Simulation summary

formula & system & theory & remark & thermodynamic charge transition level ε(-1/-2) above the valence-band maximum of bixbyite In2O3 [eV] \\
\hline
O interstitial near the amorphous Al2O3/bixbyite In2O3(001) interface & in a-Al2O3 2.7 Å from interface 2, nearest neighbours 1 Al + 1 In + 1 O when q = +2, 2 Al + 2 In when q = -2 & HISS & one site in one model; a metastable level in HSE06; includes a wider rearrangement of the stack; the defect moves or rebonds away from this site; not converged with the cell's size; its depth differs with its charge; the same calculation in HSE06 missed its lab check & 2.88 \\